clean W(110) vs. amorphous Ta2O5 with 4.7 OH/nm², initial uptake of tetrakis(dimethylamido)hafnium after the inhibitor 3-hexyne (100 Pa; a full layer wherever it stays), precursor partial pressure 10 Pa
functional: transition-state theory on r2SCAN+rVV10 (no better than guessing on published processes)
remark: this method missed its lab check on sticking probabilities; first steps on ideal surfaces, not a film's selectivity; one patch of a glass that a learned potential made; the slab has a lower form; this approach missed its lab check on selectivity; uptake on Ta2O5 may be too high; uptake on W(110) is rough
log10 of the uptake rate on W(110) over that on Ta2O5 (150 °C): -22.1
log10 of the uptake rate on W(110) over that on Ta2O5 (250 °C): -19.9
log10 of the uptake rate on W(110) over that on Ta2O5 (350 °C): -18.4